crystal, space group, functional, ρ [g/cm³], ΔE vs. competing phases [meV per atom]
rhombohedral SnNaF3, R3c, rev-vdW-DF2, 3.90, 16